Crystal	Space group	Method	Calculated E$_g$ [eV]
B1 Bi1 S3	R$\bar{3}$, No. 148	HSE06+D3	1.3
Ba1 F2 S1 Sr1	I4mm, No. 107	DFT-r2SCAN	3.7
Be2 Hg1 S5 Zn2	P2/c, No. 13	DFT-HSE06	3.0
VO(PO4)	P42/mbc	GW (G0W0 from r2SCAN)	4.0
C6 Pb2 Zr7	P$\bar{3}$m1, No. 164	DFT-r2SCAN	0.0
Ca2 Ge3 O9 Sn1	P$\bar{1}$, No. 2	DFT-r2SCAN	3.7
Mg3 Pd20 Si6	Fm$\bar{3}$m, No. 225	DFT-HSE06	0.0
Cr3 Ga1 O6	Pna2$_1$, No. 33	DFT-HSE06	3.9